With r2SCAN, we obtain for the (001) surface of bridgmanite (MgSiO3) (space group Pnma) an ionization potential (IP) of 6.82 eV. With r²SCAN+rVV10, we obtain for a (010) slab of AlYTe3 (space group Ama2) an ionization potential (IP) of 5.72 eV. With r2SCAN, we obtain for a (010) slab of fersmite (calcium metaniobate) an ionization potential (IP) of 7.63 eV. Calculations on a (110) slab of IrLi4O5 (space group I4/m) with r2SCAN yield an ionization potential (IP) of 5.20 eV. With r²SCAN+rVV10, we obtain for a (11-20) slab of ZnHg4Te5 (space group R3m) an ionization potential (IP) of 5.12 eV. Calculations on a (100) slab of γ-dinickel orthosilicate with r²SCAN+U yield an ionization potential (IP) of 6.82 eV. Calculations on a (101) slab of Na2O2Br (space group C2/c) with r²SCAN+rVV10 yield an ionization potential (IP) of 4.58 eV. Calculations on the (0001) surface of Mg2Al2Te2Se3 (space group P-3m1) with r²SCAN+rVV10 yield an ionization potential (IP) of 5.37 eV. Calculations on a (11-20) slab of CuPt-ordered GaInP2 (space group R3m) with r²SCAN+rVV10 yield an ionization potential (IP) of 5.43 eV. Calculations on the (010) surface of CaSbO2Cl (space group Cmcm) with r²SCAN+rVV10 yield an ionization potential (IP) of 6.05 eV. Calculations on a (0001) slab of InGeSe (space group R-3m) with r2SCAN yield an ionization potential (IP) of 5.73 eV. With r²SCAN+rVV10, we obtain for a (10-12) slab of Mg5BaAs4 (space group P-3m1) an ionization potential (IP) of 3.86 eV. With r²SCAN+rVV10, we obtain for a (101) slab of BiOS (space group I4/mmm) an ionization potential (IP) of 4.53 eV. Calculations on a (100) slab of KNi3P3O11 (space group P2_1/c) with r²SCAN+U yield an ionization potential (IP) of 7.09 eV. With r²SCAN+rVV10, we obtain for a (0001) slab of Ag3SbTe3 (space group R-3) an ionization potential (IP) of 4.59 eV. Calculations on a (0001) slab of Dy2GeBr2 (space group P-3m1) with r²SCAN+rVV10 (remark: 4f levels left out) yield an ionization potential (IP) of 4.65 eV.